At the non-spin-polarized r²SCAN+rVV10//rev-vdW-DF2 level, the cleavage of Ni(C2H5)Cl adsorbed on NiAl(100) into NiCl and C2H5 surface species (remark: the same calculation in rev-vdW-DF2 missed its lab check; these minima needn't be the lowest) shows a forward barrier from the local minimum just before the transition state of 0.586 eV and a reverse barrier from the local minimum just after the transition state of 0.575 eV. At the HSE06 on r²SCAN geometries level, an O atom (bonded to 2 Ga and 1 Zn; 2.89 Å from the defect) at an O vacancy (charge 0; the missing O was bonded to 3 Ga; nearest metals Ga at 1.5 Å, Ga at 1.7 Å, Ga at 2.5 Å, Ga at 3.3 Å and Ga at 3.5 Å) in amorphous oxide with a metal composition of In:Ga:Zn = 1:4:1 (remark: such values missed their lab check; a learned potential made the glass) shows a quadrupole coupling C_Q of ¹⁷O of 4.22 MHz. At the level of a mean-field microkinetic model on rev-vdW-DF2 (worse than guessing on published processes), thermal ALD of HfSi on Si-terminated HfSi(210) (axes b < c < a) from Hf(N(CH3)2)3Cp, then SiH3N(CH3)2 (doses: 10 Pa for 2 s then 100 Pa for 10 s, with 5 s purges) (remark: this model missed its lab check; the model has no sink for the precursor's carbon, so any that stays limits growth; no growth of HfSi, with solid SiC favoured; that may be false, as this functional puts deposition too far uphill) shows a net Hf growth per cycle (300 °C) of 0.00 atoms/nm², a net Si growth per cycle (300 °C) of 0.00 atoms/nm², a net Hf growth per cycle (400 °C) of 0.00 atoms/nm² and a net Si growth per cycle (400 °C) of 0.00 atoms/nm². At the optB88-vdW//rev-vdW-DF2 level, the elementary step MoCl5* → MoCl4* + Cl* on the Si termination of Mo3Si(110) at 14.8 nm⁻² H precoverage (surface cell area 1.35 nm²) (remark: the same calculation in rev-vdW-DF2 missed its lab check on clean surfaces' barriers; the layer rearranges into a higher form than its reference, and a lower one may exist; a lower path, on which other bonds change too, may exist; any barrier to entering the layer is left out) shows an energy of the transition state relative to the gas-phase reactant of -2.65 eV. At the PBEsol ΔSCF on r²SCAN+rVV10 geometries level, a C atom (bonded to O and Mo, and to Cu of the surface) of intact adsorbed Mo(CO)6 on clean Cu2O(111) surface (adsorbed at an areal density of 0.81/nm²) (remark: not checked against measurements; another termination may be more stable; the surface is metastable, as it has a lower form; partly dissociated, with a bond stretched by over 18%; includes a rearrangement of the slab; a bond of the surface opens; less sure, as electrons probably drifted into a level that the hole pulls down) shows a core-level C 1s binding-energy shift (relative to C bonded to O and Mo in gaseous hexacarbonylmolybdenum) of -1.76 eV. At the HSE06-D3(BJ)//r²SCAN+rVV10 with a CCSD(T) cluster correction level, the etch step (*N)2(*NH)SiCl + HF(g) + H2O(g) → (*N)2SiClF + *NH2 + H2O(g) (HF breaking the Si-N back bond (to *NH), with H2O as the proton's relay) on β-Si3N4(0001) with 6.0 Cl and 6.0 NH per nm² (1.50 nm² cell) (remark: r2SCAN+rVV10 missed its lab check on barriers; a lower path may exist; the path runs on past a lower adduct) shows an activation barrier (from the adsorbed state) of 2.46 eV, a transition-state energy (relative to the separated reactants) of 1.86 eV and a reverse barrier (from an intermediate) of 1.40 eV. At the detailed balance with unit sticking on r²SCAN+rVV10//rev-vdW-DF2 level, RuCp2 adsorbed on Ru(0001) (remark: the same calculation in rev-vdW-DF2 missed its lab check on binding energies) shows a log10 of the desorption rate constant in s⁻¹ (200 °C) of 0.9. According to HSE06-D3(BJ) on r²SCAN+rVV10 geometries, one F atom on free-standing monolayer h-BN with a four-atom hole (one N and its three neighbours) (at the transition state for passing through) (remark: bonds of the sheet break open) has a net spin moment of 1 μB and a calculated gap between the filled and empty levels at Γ (in a periodic sheet of 68 atoms) of 2.01 eV. According to r²SCAN-D4//ωB97X-D3(BJ), Al(CH3CH(CH3)O)(CH3)2(g) + CH3CH2OH(g) → Al(CH3CH2O)(CH3)2(g) + CH3CH(CH3)OH(g) has a reaction enthalpy at 298 K of 0.2 kJ/mol. At the HSE06 ΔSCF on r²SCAN+rVV10 geometries level, an N atom (bonded to N and C) of intact adsorbed benzotriazole on hydroxylated anatase TiO2(001), with 4.7 terminal OH per nm² (coverage 0.78 per nm²) (remark: not checked against measurements; the real surface's full reconstruction is left out) shows a core-level N 1s binding-energy shift (relative to N bonded to N and C in gaseous benzotriazole) of 0.14 eV. According to r²SCAN+rVV10, the reaction S (adatom) + Si (top layer) → S (top layer) + Si (adatom) (an adatom's exchange into the top layer) on clean Si(001)-2×1 with +3.0% in-plane biaxial strain (2.51 nm² surface cell) (remark: not checked against measurements; a bare dimer is flat rather than buckled in some state; a lower path may exist; a structure isn't fully relaxed; on this stretched face a flat dimer may be lower) has an activation barrier (from an intermediate) of 2.35 eV and a reverse barrier of 0.98 eV. At the r²SCAN+rVV10 level, one Ta atom on free-standing pristine monolayer 1T-SnS2 (remark: this method missed its lab check; a lower state that displaces an atom of the sheet isn't counted) shows a binding energy (at its deepest site, against the free atom, positive if bound) of 7.06 eV and an energy relative to bulk Ta (at its deepest site) of 1.25 eV. At the r²SCAN+rVV10 level, a 4-atom Re cluster on bare CoSi2(111), ending in a Si-Co-Si trilayer (unreacted with the surface) (remark: this method missed its lab check; a much lower form counts as reacted only by a slightly stretched bond; rests on an intact structure that is metastable against reacting with the surface; the program warned about an electronic state; the flat form isn't level) shows an energy of the heaped or upright form less the flat-lying form of -0.03 eV. At the ωB97M-V/C-PCM//B3LYP-D4 level, Zr-O bond breaking by H3PO4(aq) in ZrO2 modeled as a Zr(OH)F2-OZr(OH)3 cluster (pathway with the entering group first bound to the metal, at 1 M etchant with 3 more explicit waters) (remark: this method missed its lab check; the change with temperature is unreliable; the metal has fewer neighbors than in many solids, so may react far more easily than its film; the metal may hold too few waters; ωB97M-V's barriers on metals are below measured ones; forms with a further bridge, which can be much lower, were left out) shows a log10 of the Eyring rate per bond in s⁻¹ (80 °C, 1 mol/L of etchant) of 4.1 and a log10 of the Eyring rate per bond in s⁻¹ (160 °C, 1 mol/L of etchant) of 5.4. According to r²SCAN, an In atom (bonded to 6 O at 2.07 to 2.51 Å) in amorphous oxide with a metal composition of In:Ga:Zn = 3:2:1 (sample 4, generated by quenching, no defect introduced) (remark: such values missed their lab check, which had only other elements; a learned potential made the glass) has a quadrupole coupling C_Q of ¹¹⁵In of -322 MHz and a field-gradient asymmetry η of 0.44. According to HSE, the (Ti_Hf–B_Si) defect complex in hafnon (HfSiO4) (charge 0, spin 1/2, about Cs symmetry, nucleus: Si with 4 O at 1.61 to 1.63 Å, 3.87 Å from the atom with the most spin) (remark: a lower, rearranged state exists; the isotropic part lacks core polarization) has a principal ²⁹Si hyperfine value (smallest in size) of 0.96 MHz, a principal ²⁹Si hyperfine value (middle in size) of 1.60 MHz and a principal ²⁹Si hyperfine value (largest in size) of 1.75 MHz. At the r²SCAN level, In diffusing interstitially in theta-Al2O3 (path: the lowest for long-range travel along one line, charge +1) (remark: a rival form or path lies close; not checked against measurements) shows a migration barrier at a hydrostatic volume change of -1.5% of 0.890 eV, a migration barrier at a hydrostatic volume change of +1.5% of 1.104 eV, a migration barrier at -2% biaxial strain in the (001) plane of 0.955 eV, a migration barrier at +2% biaxial strain in the (001) plane of 0.975 eV, a migration barrier at -1% strain under uniaxial stress along [100] of 0.977 eV and a migration barrier at +1% strain under uniaxial stress along [100] of 1.019 eV. According to r²SCAN ΔSCF on HSE06 geometries, a Si atom (bonded to 2 O at 1.62 to 1.74 Å and 2 C at 1.86 to 1.88 Å; 1.9 Å from the defect's centre; 0.7 Å into the 4H-SiC from the interface) at a C vacancy (charge 0; 0.8 Å into the 4H-SiC from the interface) in a stack of SiO2 on 4H-SiC(11-20) (remark: atoms' shifts narrowly missed their lab check; one small model of the interface; atoms move off their sites; the frozen core made Si's shifts 12% too large in test molecules) has a core-level Si 2p binding-energy shift (relative to the mean line inside the 4H-SiC without the defect) of 1.57 eV. According to transition-state theory on rev-vdW-DF2//r²SCAN+rVV10, the reaction O-H* + GeCl4 + NMe3 → O-GeCl3* + NMe3·HCl (first ligand exchange) on α-cristobalite SiO2(101) with 4.9 single silanols per nm² (1.63 nm² cell) (remark: r2SCAN+rVV10 missed its lab check on barriers; the products lie above the transition state) has a log10 of the rate constant of crossing the barrier in s⁻¹ (from the adsorbed state, 100 °C) of 3.2, a log10 of the rate constant of crossing the barrier in s⁻¹ (from the adsorbed state, 200 °C) of 5.0, a log10 of the rate constant of crossing the barrier in s⁻¹ (from the adsorbed state, 300 °C) of 6.1 and a log10 of the rate constant of crossing the barrier in s⁻¹ (from the adsorbed state, 400 °C) of 6.9. At the r²SCAN level, a Ga atom (bonded to 4 O at 1.81 to 1.95 Å) in amorphous indium gallium oxide with an atomic In:Ga ratio of 2:1 (sample 3, generated by quenching, no defect introduced) (remark: such values missed their lab check; a learned potential made the glass) shows a quadrupole coupling C_Q of ⁷¹Ga of -10.7 MHz and a field-gradient asymmetry η of 0.77. According to ωB97X-D3(BJ), the gas-phase protolysis Ti(N(CH3)2)3Cp + HI → Ti(N(CH3)2)3I + CpH has a Ti-I distance (new bond in the first product) of 2.63 Å, a Ti-I Mayer bond order (new bond in the first product) of 0.97, a Hirshfeld charge on the Ti in the first product of 0.41 e, a H-C distance (new bond in the second product) of 1.11 Å and a H-C Mayer bond order (new bond in the second product) of 0.92. According to r²SCAN on HSE06 geometries, Re on Ti's site in tetragonal SrTiO3 in I4/mcm (charge +1, spin 1, about C1 symmetry, nucleus: O with 1 Re at 1.91 Å, 1 Ti at 2.07 Å and 2 Sr at 2.71 to 2.72 Å, 1.91 Å from the atom with the most spin, mean of 2 alike) (remark: some of the distortion may be the host's own; the sign means little, as η is near 1) has a quadrupole coupling eQVzz/h of ¹⁷O of 2.11 MHz. At the transition-state theory on RPBE with r²SCAN+rVV10's prefactor level, Fe_1 on Au(100) (remark: the same calculation in r2SCAN+rVV10 missed its lab check on barriers; the prefactor is assumed, and may be tenfold off; only a scale, as the barrier is under 3 kT) shows a rate per path of exchange with a surface atom (250 °C) of 4.1e+11 s⁻¹ and a rate per path of exchange with a surface atom (400 °C) of 7.4e+11 s⁻¹. At the r²SCAN on HSE06 geometries level, the (C_N–B_Al) defect complex in aluminum nitride (AlN) (charge 0, spin 1/2, about C1 symmetry, nucleus: B with 1 C at 1.65 Å and 3 N at 1.66 to 1.69 Å, part of the defect, 1.65 Å from the atom with the most spin) (remark: in a test radical the isotropic part was over 25% off the all-electron value) shows an isotropic ¹¹B hyperfine coupling a of -23.1 MHz and an axial ¹¹B hyperfine coupling b (A∥ = a + 2b) of 1.22 MHz.